First-principles data

Within PBE0-D3(BJ), the gas-phase reaction BBr → B + Br is found to have a B-Br distance to the leaving ligand in the reactant of 1.889 Å, a total Wiberg-Mayer bond order to the leaving ligand of 1.64, a relaxed force constant of the bond that breaks of 266 N/m, a Bader charge on the leaving ligand in the reactant of -0.66 e and an electronic dissociation energy to unrelaxed fragments of 443 kJ/mol.